Computed values

1. CuPN2 (I-42d), (112) surface: r²SCAN (remark: may be polar) surface energy 1.6 J/m²
2. NiMo3Te4 (P1): r2SCAN+rVV10 net magnetic moment 0.0 μB per atom
3. Ti5Fe2SiC5 (P4/mmm, #123): r²SCAN shear modulus 153 GPa, Young's modulus 374 GPa
4. ZrCo4Cd (F-43m, #216), double counting: fixed, bands: pbesol, kelvin: 600: PBEsol+DMFT at 600 K with a fixed double counting magnetic ions' share of the states at the poorer edge of the gap by DMFT, taken as 0 if there is no gap or a wide band sets it 0.00 %
5. hafnium ditelluride (P63mc, #186): r2SCAN+rVV10 shear modulus 17 GPa, Young's modulus 42 GPa
6. Pd2Tl2Sn (P-3m1), no spin: r2SCAN+rVV10 formation energy -0.2 eV per atom
7. Ti2PN (P63/mmc, #194): r2SCAN+rVV10 calculated band gap 0.0 eV
8. LiCu3Ti2O6 (C2/m, #12): r²SCAN volume 11 Å³ per atom
9. GeSeS (P21/c, #14): r2SCAN+rVV10 formation energy -0.3 eV per atom
10. NiAl2GeO6 (R3): HSE volume 9 Å³ per atom
11. BaW2O7 (P21/c, #14): r²SCAN volume 14 Å³ per atom
12. iron(III) fluoride (P63/m, #176): derived from the RPA on the spins' coupling (on r2SCAN+U's orbitals) absolute difference in energy between parallel spins and the best other order by the RPA 60 meV per magnetic atom
13. ZnGa2O2 (Pnnm, #58): r2SCAN+rVV10 volume 14 Å³ per atom
14. IrO(OH) (Pmn21, #31), (010) face: r2SCAN+rVV10 surface energy 1.9 J/m²
15. BaSr3Pt5 (Cmcm): r²SCAN net magnetic moment 0.0 μB per atom
16. Mg3SbP (R3c, #161): diffusion Monte Carlo on cohesion (with LDA's fixed nodes) cohesive energy by diffusion Monte Carlo 2.71 eV per atom
17. V3O4 (I41md, #109), transition: Néel: HSE06 fit to orders mean-field Néel temperature by the fit to orders in HSE06 672 K, Curie-Weiss temperature by the fit to orders in HSE06 -234 K, magnon bandwidth by the fit to orders in HSE06 193 meV, magnon speed by the fit to orders in HSE06 10.1 km/s
18. Fe2AsSe3 (Pm, #6): r²SCAN net magnetic moment 0.0 μB per atom
19. Be2SbO3F (R3): r2SCAN+rVV10 net magnetic moment 0.0 μB per atom
20. ScV2Pd4Sb4 (I-42m, #121), (100) face: r²SCAN work function 4.4 eV
21. CaCd7Al4As4S8 (R3m, #160): r2SCAN+rVV10 shear modulus 17 GPa, Young's modulus 48 GPa
22. WSe5 (P21): r2SCAN+rVV10 volume 26 Å³ per atom
23. Sr2NiO3 (Immm, #71): r2SCAN+U density 5.53 g/cm³
24. LiNd2RuO6 (P21/c), (10-2) surface: r²SCAN surface energy 1.1 J/m²